Computed values

- Ti4SiC2 in Cmcm: r²SCAN average volume per atom 12.7 Å^3/atom
- H1 Ni2 Pt2 in R-3m: r²SCAN average volume per atom 11.0 Å^3/atom
- Bi3 Sb1 Sr8 Te2 in Pm: HSE calculated lowest direct bandgap 0.72 eV, calculated band gap including spin-orbit coupling 0.28 eV
- Cs2 Se2 in Pbam: r2SCAN+rVV10 modulus of rigidity (G) 11 GPa, E 26 GPa
- Cu2 Hf3 Ir3 Sb3 Sc2 Sn2 in P3m1: r²SCAN net magnetization 0.00 Bohr magnetons per atom
- Pt8Ag in P-31m: r²SCAN modulus of rigidity (G) 65 GPa, E 179 GPa
- As3 Ga3 Hg1 Se2 Zn1 in R3m: r2SCAN+rVV10 bulk modulus 68 GPa
- In2 Ni3 O12 Rh3 in R3: r²SCAN ΔEf -1.15 eV atom⁻¹
- Ge1 Mn2 O6 in Pmma: r²SCAN net magnetization 0.00 Bohr magnetons per atom
- Ga1 Os4 Sc5 in Cmmm: r²SCAN average volume per atom 16.8 Å^3/atom
- P2 Te3 in P21/c: r2SCAN+rVV10 average volume per atom 29.7 Å^3/atom
- Ga2 Lu3 O18 Sc1 Sr9(11-20) in P-3c1: r²SCAN E_surf 0.98 J/m2